Simulation summary

Li2ScAlS4 (Imma)
functional: r2SCAN shifted to the HSE06 gap
refractive index na at 589 nm: 2.54
nb(589 nm): 2.60
nc(589 nm): 2.53

monoclinic GaAs3O9 (Cc)
functional: r2SCAN shifted to the HSE06 gap
nb(589 nm): 1.75
index of refraction at 589 nm for light polarized 56° from the c-axis: 1.78
principal refractive index at 589 nm (19° from a): 1.79

monoclinic Tl2Cr2GeSe6 (C2/m)
functional: r2SCAN+rVV10 shifted to the HSE06 gap
index of refraction at 589 nm for light polarized 26° from the c-axis: 3.77
principal refractive index at 589 nm (11° from a): 4.07
nb(589 nm): 4.02

Bi4V2O11 (Cm)
functional: r2SCAN shifted to the HSE06 gap+SOC
nb(589 nm): 2.37
index of refraction at 589 nm for light polarized 27° from the c-axis: 2.38
principal refractive index at 589 nm (39° from a): 2.39
expt.: Bi2VO5.5 (alloy): refractive index = 2.4 (film, at 532 nm)

tetragonal BiAlO3 (I4/mcm)
functional: r2SCAN shifted to the HSE06 gap+SOC
ordinary refractive index at 589 nm: 2.91
nc(589 nm): 2.82

triclinic Fe2CrTi3(PO4)6 (P1)
functional: r2SCAN+U shifted to the HSE06 gap
RI at 589 nm (vibration direction 34° from b): 1.65
principal refractive index at 589 nm (54° from a): 1.82
RI at 589 nm (vibration direction 57° from b): 1.83

monoclinic CsNd(SeO3)2 (C2/c)
functional: r2SCAN shifted to the HSE06 gap
index of refraction at 589 nm for light polarized 30° from the c-axis: 1.77
principal refractive index at 589 nm (49° from a): 1.87
nb(589 nm): 1.88

Rb2USi3O9 (P63/m)
functional: r2SCAN+U shifted to the HSE06 gap
ordinary refractive index at 589 nm: 1.63
nc(589 nm): 1.65

rhombohedral Be2(BO3)F (R-3c)
functional: r2SCAN shifted to the HSE06 gap
ordinary refractive index at 589 nm: 1.51
nc(589 nm): 1.43

triclinic C24H22Br6N4O2Pt (P-1)
functional: r2SCAN+rVV10 shifted to the HSE06 gap
principal refractive index at 589 nm (35° from a): 1.84
RI at 589 nm (vibration direction 25° from b): 2.16
index of refraction at 589 nm for light polarized 17° from the c-axis: 2.33

trigonal CsAgPtF6 (P312)
functional: r2SCAN shifted to the HSE06 gap
ordinary refractive index at 589 nm: 1.57
nc(589 nm): 1.53

monoclinic Ca3SiO4Cl2 (P2_1/c)
functional: r2SCAN shifted to the HSE06 gap
index of refraction at 589 nm for light polarized 8° from the c-axis: 1.74
nb(589 nm): 1.74
refractive index at 589 nm nearly normal to the bc plane: 1.75